With RPBE//r2SCAN+rVV10, we obtain for the etch step (*O)Si(OH)3 + H2O(g) → *OH + Si(OH)4(g) (H2O breaking the last Si-O back bond; once the site has reacted with 2 H2O) on OH-terminated amorphous SiO2 (4.1 OH nm⁻²) (at the Si that starts bonded to O at 1.61, O at 1.61, O at 1.63 and O at 1.65 Å, whose 1.63 Å bond breaks, 1.45 nm² cell) (remark: not checked against measurements; one patch of a glass that a learned potential made; one site of one small amorphous model; the surface is metastable, as it has a lower form) an adsorption energy ΔE_ads of the unreacted species (more negative = more strongly bound) of -0.40 eV, an E(separated products) − E(separated reactants) of 0.15 eV, a reaction energy from separated reactants to separated products at the most favorable site found of -0.08 eV and a reaction energy from separated reactants to adsorbed products of -0.21 eV. Calculations on the reaction SiH3Cl(g) → SiH3* + Cl* (dissociative adsorption) at two neighbouring atoms of a step's edge (bare Si and bare Si) on otherwise H-covered Si(001)-2×1 with unrebonded SB steps (4.73 nm² cell) with HSE06-D3(BJ)//r2SCAN+rVV10 (remark: not checked against measurements) yield an E_ads of the unreacted molecule (negative = bound) of -0.45 eV and a reaction energy relative to the separated reactants of -2.53 eV. With rev-vdW-DF2//r2SCAN+rVV10, we obtain for the etch step (*Ge)2(*GeH)SiH + H2O(g) → (*Ge)2SiH(OH) + *GeH2 (H2O breaking the Si-Ge dimer bond) on Si0.5Ge0.5(100)-(2×1), with one H on each dimer atom (at a site where one Si atom starts bonded to H at 1.49, Ge at 2.38, Ge at 2.39, Ge at 2.44 Å, 1.22 nm² cell) (remark: not checked against measurements; one random arrangement of the alloy) an adsorption energy E_ads prior to reaction, with negative values for exothermic adsorption of -0.14 eV, a reaction energy from the separated reactants to the product of -0.59 eV and a reaction energy relative to the separated reactants, at the most favorable site found of -0.67 eV. With ωB97M-V//r2SCAN+rVV10, we obtain for the reaction AlCH3(g) + H* → AlH(CH3)* (insertion in a surface bond) at a surface Si atom at a step's edge on H-covered 4H-SiC(000-1) with bilayer steps (2.62 nm² cell) (remark: not checked against measurements) an E_ads of the unreacted molecule (negative = bound) of -0.44 eV and a reaction energy relative to the separated reactants of -1.04 eV. With rev-vdW-DF2//r2SCAN+rVV10, we obtain for the reaction HfCl4 → HfCl3* + Cl* (dissociative adsorption) on adsorbate-free monoclinic HfO2(-111) (1.31 nm² cell) (remark: not checked against measurements) an E_ads of the unreacted molecule (negative = bound) of -2.89 eV and a reaction energy relative to the separated reactants of -2.57 eV. With r2SCAN+rVV10, we obtain for the etch step *MgF + HF(g) → *MgF-F + H (on 1 O) (HF splitting its H-F bond; once the site has reacted with 1 HF) on clean MgO(100) (1.41 nm² cell) (remark: not checked against measurements) an adsorption energy ΔE_ads of the unreacted species (more negative = more strongly bound) of -1.33 eV. Calculations on the etch step (*Ge)3GeH + NH3(g) → (*Ge)2GeH(NH2) + *GeH (NH3 breaking the Ge-Ge back bond) on Ge(111) with a monolayer of H (one on each outermost Ge atom) (1.25 nm² cell) with RPBE//r2SCAN+rVV10 (remark: not checked against measurements) yield an adsorption energy ΔE_ads of the unreacted species (more negative = more strongly bound) of 0.10 eV and a reaction energy from separated reactants to product of 1.68 eV.